3 ML film of WS2 with layer sequence (AbA)(BcB)(CaC), stacking listed bottom to top, anions in uppercase, symmetric dual-gate doping, electronic temperature 300 K, fixed atomic positions, step = top minus bottom vacuum potential, both extrapolated to the midplane between the outermost atoms | rev-vdW-DF2 with spin-orbit coupling (remark: the same calculation in r2SCAN+rVV10 missed its lab check) | electrostatic potential step with 3×10¹³ holes per cm² -62.6 mV | electrostatic potential step with 1×10¹³ holes per cm² -99.2 mV | electrostatic potential step with 0.3×10¹³ holes per cm² -114.5 mV | electrostatic potential step with no carriers -121.5 mV | electrostatic potential step with 0.3×10¹³ electrons per cm² -106.4 mV | electrostatic potential step with 1×10¹³ electrons per cm² -76.9 mV
a parallel bilayer of InSe in AbbA BccB stacking, sites lettered from the bottom, anions in capitals, doped by two symmetric gates, carriers at 300 K, atoms held fixed, steps are vacuum above minus below, each extrapolated to the plane midway between the outermost atoms | LDA (remark: the same calculation in r2SCAN+rVV10 missed its lab check) | electrostatic potential step with 3×10¹³ holes per cm² -13.2 mV | electrostatic potential step with 1×10¹³ holes per cm² -13.9 mV | electrostatic potential step with 0.3×10¹³ holes per cm² -14.2 mV | electrostatic potential step with no carriers -14.4 mV | electrostatic potential step with 0.3×10¹³ electrons per cm² -15.6 mV | electrostatic potential step with 1×10¹³ electrons per cm² -18.1 mV
3 ML film of MoS2 with layer sequence (AbA)(BcB)(CaC), stacking listed bottom to top, anions in uppercase, symmetric dual-gate doping, electronic temperature 300 K, fixed atomic positions, step = top minus bottom vacuum potential, both extrapolated to the midplane between the outermost atoms | r²SCAN+rVV10 (remark: this method missed its lab check) | electrostatic potential step with 3×10¹³ holes per cm² -54.2 mV | electrostatic potential step with 1×10¹³ holes per cm² -88.3 mV | electrostatic potential step with 0.3×10¹³ holes per cm² -103.4 mV | electrostatic potential step with no carriers -110.3 mV | electrostatic potential step with 0.3×10¹³ electrons per cm² -74.4 mV | electrostatic potential step with 1×10¹³ electrons per cm² -39.9 mV
3 ML film of WSe2 with layer sequence (AbA)(BcB)(CaC), stacking listed bottom to top, anions in uppercase, symmetric dual-gate doping, electronic temperature 300 K, fixed atomic positions, step = top minus bottom vacuum potential, both extrapolated to the midplane between the outermost atoms | rev-vdW-DF2 with spin-orbit coupling (remark: the same calculation in r2SCAN+rVV10 missed its lab check) | electrostatic potential step with 3×10¹³ holes per cm² -20.5 mV | electrostatic potential step with 1×10¹³ holes per cm² -46.7 mV | electrostatic potential step with 0.3×10¹³ holes per cm² -79.3 mV | electrostatic potential step with no carriers -105.9 mV | electrostatic potential step with 0.3×10¹³ electrons per cm² -94.8 mV | electrostatic potential step with 1×10¹³ electrons per cm² -72.4 mV